Calculated properties

Compound	Case	Functional	Remark	Result
amorphous In-Ga-Zn oxide (In:Ga:Zn = 2:1:1)	O atom (bonded to 1 In, 1 Ga and 1 Zn at 1.86 to 2.29 Å), defect-free, quenched sample 7	r²SCAN with semicore states	such values missed their lab check; a learned potential made the glass	NQCC C_Q for ¹⁷O 4.87 MHz
amorphous InGaZnO$_4$ with a low mass density of 5.53 g cm⁻³	O atom (bonded to 2 Ga and 1 Zn; 3.33 Å from the defect) at interstitial H (charge -1; as a hydroxyl; nearest metals Zn at 2.6 Å, In at 2.8 Å, Ga at 2.9 Å, Ga at 2.9 Å and In at 3.1 Å)	LAK on r²SCAN geometries	such values missed their lab check; a learned potential made the glass; it may ionize in a larger cell; metals trap two of the electrons, and in HSE06 such forms are almost never as stable as charge +1	NQCC C_Q for ¹⁷O 4.47 MHz
a-InGaZnO (In:Ga:Zn = 1:1:4)	O atom (bonded to 1 Ga and 3 Zn; 3.20 Å from the defect) at an O vacancy holding two H (charge +2; as one H on metal and a hydroxyl; the missing O was bonded to 2 Ga and 1 Zn; nearest metals Ga at 1.8 Å, Zn at 1.9 Å, Ga at 2.0 Å, Ga at 3.2 Å and Ga at 3.4 Å)	LAK on r²SCAN geometries	such values missed their lab check; a learned potential made the glass	NQCC C_Q for ¹⁷O -2.00 MHz
am-In$_2$O$_3$	O atom (bonded to 4 In; 2.61 Å from the defect) at interstitial H (charge -1; as H on metal; nearest metals In at 1.8 Å, In at 2.0 Å, In at 2.2 Å, In at 3.0 Å and In at 3.4 Å)	DFT-r2SCAN	such values missed their lab check; a learned potential made the glass; usually not the lowest form at this charge; includes a lasting rearrangement of the glass	NQCC C_Q for ¹⁷O 2.99 MHz; EFG asymmetry parameter η 0.25
a-InGaZnO (In:Ga:Zn = 1:1:2)	O atom (bonded to 1 In, 1 Ga and 2 Zn; 2.84 Å from the defect) at interstitial H (charge -1; as H on metal; nearest metals Zn at 1.7 Å, In at 1.9 Å, Zn at 2.3 Å, Zn at 2.9 Å and Ga at 3.1 Å)	HSE06 on r²SCAN geometries	such values missed their lab check; a learned potential made the glass; usually not the lowest form at this charge; includes a lasting rearrangement of the glass	NQCC C_Q for ¹⁷O 2.76 MHz
a-InGaZnO (In:Ga:Zn = 4:2:3)	O atom (bonded to 3 In and 1 Zn; 3.90 Å from the defect) at an O vacancy (charge 0; the missing O was bonded to 2 In and 1 Ga; nearest metals Ga at 1.6 Å, In at 1.8 Å, In at 1.9 Å, In at 3.1 Å and Ga at 3.3 Å)	DFT-r2SCAN	such values missed their lab check; a learned potential made the glass	NQCC C_Q for ¹⁷O 2.52 MHz; EFG asymmetry parameter η 0.80
a-InGaZnO (In:Ga:Zn = 5:1:3)	O atom (bonded to 4 In; to 3 In without the defect; 3.93 Å from the defect) at an O vacancy holding one H (charge +1; as H on metal; the missing O was bonded to 3 In and 1 Zn; nearest metals In at 2.0 Å, In at 2.2 Å, Zn at 2.2 Å, In at 2.7 Å and In at 3.5 Å)	HSE06 on r²SCAN geometries	such values missed their lab check; a learned potential made the glass	NQCC C_Q for ¹⁷O 3.77 MHz
amorphous In-Ga-Zn oxide (In:Ga:Zn = 1:3:6)	O atom (bonded to 1 Ga and 3 Zn at 1.90 to 2.09 Å), defect-free, quenched sample 4	r²SCAN with semicore states	such values missed their lab check; a learned potential made the glass	NQCC C_Q for ¹⁷O -1.98 MHz
amorphous Ga-Zn oxide (Ga:Zn = 5:1)	O atom (bonded to 2 Ga and 1 Zn at 1.84 to 2.09 Å), defect-free, quenched sample 1	LAK on r²SCAN geometries	such values missed their lab check; a learned potential made the glass	NQCC C_Q for ¹⁷O 5.23 MHz
amorphous In-Ga-Zn oxide (In:Ga:Zn = 3:1:1)	O atom (neighbours In at 2.09 Å (which has 5 O), In at 2.17 Å (5 O), In at 2.19 Å (5 O); 2.44 Å from the defect) at an O vacancy (charge +2; the missing O was bonded to 4 In; nearest metals In at 2.3 Å, In at 2.4 Å, In at 2.5 Å, In at 2.6 Å and In at 3.6 Å)	HSE06 on r²SCAN geometries	such values missed their lab check; a learned potential made the glass	NQCC C_Q for ¹⁷O 7.18 MHz; EFG asymmetry parameter η 0.09
amorphous In-Ga-O with In:Ga = 2:1	O atom (bonded to 3 In; 3.26 Å from the defect) at interstitial H (charge +1; as a hydroxyl; nearest metals Ga at 2.4 Å, In at 2.7 Å, Ga at 2.8 Å, Ga at 3.0 Å and In at 3.2 Å)	DFT-r2SCAN	such values missed their lab check; a learned potential made the glass	NQCC C_Q for ¹⁷O 4.45 MHz; EFG asymmetry parameter η 0.52
a-InGaZnO (In:Ga:Zn = 3:1:2)	O atom (bonded to 4 In; 3.15 Å from the defect) at an O vacancy holding one H (charge +1; as H on metal; the missing O was bonded to 2 In, 1 Ga and 1 Zn; nearest metals In at 2.0 Å, In at 2.2 Å, Ga at 2.3 Å, Zn at 2.9 Å and Ga at 3.3 Å)	HSE06 on r²SCAN geometries	such values missed their lab check; a learned potential made the glass	NQCC C_Q for ¹⁷O 1.17 MHz